First-principles data

Crystal	Symmetry	Case	Theory	Remark	Result
YZr4O9	P1	at 5 GPa	HSE	-	calculated Eg 0.00 eV
Au1 Ge1 Pr1	P6₃mc	-	optPBE-vdW	-	ΔEf -0.88 eV/atom
Al1 C1 In1 Ti2	P4/mmm	-	vdW-DF-cx	doubtful: it includes the strain energy of another functional's geometry	ΔEf -0.37 eV/atom
ZnAu2Al	P63/mmc	on the lattice of MgAu2Al	r²SCAN	-	near-Fermi-level density of states (DOS, window half-width ≈ 0.2 eV) 0.191 states/eV per atom